First-principles data

* ZnO, Li–Mg defect pair (Li_i–Mg_Zn), charge +1, Cs symmetry: RPBE at r²SCAN's lattice average Li–O bond length over 3 bonds to the defect Li 1.949 angstrom, average Mg–O bond length over 4 bonds to the defect Mg 1.962 angstrom